Simulation summary

Task: estimate the DFT-HSE06 result for a vacancy of Al next to a vacancy of O in θ-Al2O3 [C2/m] (charge -2, spin 1/2, on the Al site with 4 O at a mean 1.77 Å and the O site with 3 Al at a mean 1.83 Å, about Cs symmetry, nucleus: Al with 4 O at 1.75 to 1.81 Å, 3.29 Å from the atom with the most spin) (remark: the isotropic part lacks core polarization).
Answer: principal ²⁷Al hyperfine value (smallest in size) 23.3 MHz, principal ²⁷Al hyperfine value (middle in size) 23.6 MHz and principal ²⁷Al hyperfine value (largest in size) 27.7 MHz